Computed values

tetragonal La2PtO2 (space group I4/mmm, no. 139) by HSE → average volume per atom 20.2 Å3/atom